As4GeSe8 in F-43m, cubic was studied in a photovoltaic cell's simulation (drift-diffusion, with HSE06's gap and AMSET on r2SCAN's bands), where its PCE under a 450 nm laser equals 11.8 %, its FF under 450 nm laser irradiation equals 71 %, its zero-bias spectral responsivity (SR) at a laser wavelength of 450 nm equals 363 mA/W and its PV cell open circuit voltage under laser light (λ = 450 nm) equals 0.46 V.
HgLiRbS2 in I-4m2, tetragonal (light: 450, lifetime: 1, gap: G0W0, bands: semilocal) was studied in a photovoltaic cell's simulation (drift-diffusion, with G0W0's gap and AMSET on r2SCAN's bands), where its PCE under a 450 nm laser equals 60.8 %, its PV cell open circuit voltage under laser light (λ = 450 nm) equals 2.04 V, its zero-bias spectral responsivity (SR) at a laser wavelength of 450 nm equals 352 mA/W and its FF under 450 nm laser irradiation equals 85 %.
Within a photovoltaic cell's simulation (drift-diffusion, with HSE06's gap and AMSET on r2SCAN's bands), SeTe4Zn5 in P3m1, trigonal is found to have a PCE under a 450 nm laser of 23.3 %, a FF under 450 nm laser irradiation of 81 %, a zero-bias spectral responsivity (SR) at a laser wavelength of 450 nm of 345 mA/W and a PV cell open circuit voltage under laser light (λ = 450 nm) of 0.84 V.